Simulation summary

PBEsol on r2SCAN geometries gives the recoil ejection of SiH from the surface of (100)-oriented Si slab with a 2×1 reconstruction and every dimer atom singly terminated by H (kick along the outward normal to the group SiH as a whole, which has 3 Si-Si bonds to the surface and whose Si lies 1.39 Å below the highest atom, 1.18 nm² cell at 0 K) (remark: the same calculation in r2SCAN missed its lab check on differences between elements' cohesive energies) an energy required to fully detach neutral SiH without re-optimisation of either fragment of 7.16 eV.